Simulation summary

Q: What does PBE+D3(BJ) give for NaLiClBr (R3m) (-2.25% uniaxial strain along [0001]) (remark: doubtful)?
A: The harmonic mean of the directional hole effective masses is 1.071 m_0.

Q: What does PBE give for GaAl2As2P (No. 8) (+1.2% uniaxial strain along [100])?
A: The harmonic mean of the directional hole effective masses is 0.214 m_0, the strain energy is 1.261 meV/atom and the uniaxial stress (tension positive) is 1.486 GPa.

Q: What does PBE+D3(BJ) give for ordered MoS0.25Se1.75 (No. 156) (-1.5% biaxial strain in the (0001) plane, other dimensions held)?
A: The harmonic mean of the directional hole effective masses is 1.235 m_0, the strain energy is 6.906 meV/atom and the mean biaxial stress (tension positive) is -3.731 GPa.

Task: estimate the PBEsol result for Al3PAsSb (No. 156).
Answer: harmonic mean of the directional hole effective masses 0.234 m_0

Q: What does PBE give for CsRbCl2 (P-3m1) (remark: doubtful)?
A: The harmonic mean of the directional hole effective masses is 2.311 m_0.

Q: What does SCAN give for a 2D slab of Ga6Se5S (remark: doubtful)?
A: The harmonic mean of the directional hole effective masses is 3.277 m_0.

Q: What does LDA (VWN) give for ordered InCl0.5I0.5 (No. 38) (+2.4% biaxial strain in the (001) plane)?
A: The harmonic mean of the directional hole effective masses is 0.358 m_0.

Q: What does PBEsol+U give for TiO2 (No. 154) (+1.6% uniaxial strain along [1-100], other dimensions held) (remark: doubtful)?
A: The harmonic mean of the directional hole effective masses is 1.734 m_0.
As measured, unstrained TiO2 (anatase, I41/amd) has a hole mass of 0.8 m_e (298 K).

Q: What does GLLB-SC give for PbSiC2 (No. 156)?
A: The harmonic mean of the directional hole effective masses is 0.228 m_0.

Q: What does r²SCAN+rVV10 give for Pb2HfZrO6 (No. 123) (remark: doubtful)?
A: The harmonic mean of the directional hole effective masses is 0.497 m_0.

Q: What does GLLB-SC give for Cu2InGaO4 (No. 58) (+2% biaxial strain in the (100) plane) (remark: doubtful)?
A: The harmonic mean of the directional hole effective masses is 2.912 m_0.

Task: estimate the PBEsol result for Ba2YTaO6 (No. 123) (+2% uniaxial strain along [110]) (remark: doubtful).
Answer: harmonic mean of the directional hole effective masses 0.698 m_0

Q: What does PBE give for Y3In2N5 (No. 166)?
A: The harmonic mean of the directional hole effective masses is 0.440 m_0.

Q: What does r2SCAN give for Sn2SiGeO8 (No. 47)?
A: The harmonic mean of the directional hole effective masses is 1.738 m_0.

Task: estimate the vdW-DF2 result for SnSrZr2O6 (No. 38) (remark: doubtful).
Answer: harmonic mean of the directional hole effective masses 3.040 m_0

Q: What does WC give for ordered In0.5Al1.5O3 (No. 8) (-0.75% biaxial strain in the (100) plane)?
A: The harmonic mean of the directional hole effective masses is 2.946 m_0.

Task: estimate the PBE result for ordered Ge2.5Si0.5N4 (No. 6) (+2% uniaxial strain along [001]) (remark: doubtful).
Answer: harmonic mean of the directional hole effective masses 5.234 m_0

Task: estimate the PBEsol result for ordered Mg0.8Cd0.2O (No. 71).
Answer: harmonic mean of the directional hole effective masses 1.769 m_0, polycrystalline shear modulus in the Voigt-Reuss-Hill approximation 96.94 GPa, VRH-averaged elastic modulus E 240.7 GPa, Poisson's ratio νH in the Hill approximation 0.242 and aggregate compressional wave velocity VP 7.767 km/s

Task: estimate the PW91 result for Li2AgAuPd2O4 (No. 25).
Answer: harmonic mean of the directional hole effective masses 0.493 m_0

Q: What does PBE give for Sc2InAlO6 (R3) (remark: doubtful)?
A: The harmonic mean of the directional hole effective masses is 1.797 m_0.

Q: What does r2SCAN give for ScPb2NbO6 (No. 123) (remark: doubtful)?
A: The harmonic mean of the directional hole effective masses is 0.496 m_0.

Q: What does r2SCAN give for tetragonal perovskite PbTiO3 (-3.6% biaxial strain in the (110) plane, other dimensions held)?
A: The harmonic mean of the directional hole effective masses is 0.462 m_0, the strain energy is 26.65 meV/atom and the mean biaxial stress (tension positive) is -9.875 GPa.

Q: What does SCAN give for Sr2AlTaO6 (No. 123) (+0.5% biaxial strain in the (001) plane)?
A: The harmonic mean of the directional hole effective masses is 1.275 m_0.

Task: estimate the rVV10 result for SnGe4SeTe4 (No. 8) (remark: doubtful: it relaxed to a cell whose proportions differ from the given one's by over 8%).
Answer: harmonic mean of the directional hole effective masses 0.230 m_0

Q: What does PW91 give for Cs4BiTaCl12 (No. 166) (-1% biaxial strain in the (0001) plane)?
A: The harmonic mean of the directional hole effective masses is 3.185 m_0.

Task: estimate the PBEsol result for SnSi3O8 (P3) (+1.5% biaxial strain in the (0001) plane) (remark: doubtful).
Answer: harmonic mean of the directional hole effective masses 2.063 m_0

Task: estimate the PBEsol result for TlGeBrI2 (Cm).
Answer: harmonic mean of the directional hole effective masses 0.222 m_0

Q: What does PBE give for Cu3TeS3Cl (No. 160) (-1.6% biaxial strain in the (10-10) plane) (remark: doubtful)?
A: The harmonic mean of the directional hole effective masses is 0.785 m_0.

Task: estimate the PBEsol result for Mg2SnSiN4 (No. 82).
Answer: harmonic mean of the directional hole effective masses 1.062 m_0, polycrystalline shear modulus in the Voigt-Reuss-Hill approximation 76.65 GPa, VRH-averaged elastic modulus E 196.9 GPa, single-crystal elastic constant C11 226.7 GPa and single-crystal elastic constant C12 103.3 GPa

Q: What does PBE give for MgZn5O6 (No. 146)?
A: The harmonic mean of the directional hole effective masses is 0.584 m_0.

Task: estimate the PBEsol result for MnAl2Te4 (No. 42) (remark: doubtful).
Answer: harmonic mean of the directional hole effective masses 0.340 m_0

Q: What does LDA give for LaYO3 (No. 8) (+2% biaxial strain in the (001) plane, other dimensions held) (remark: doubtful)?
A: The harmonic mean of the directional hole effective masses is 1.721 m_0.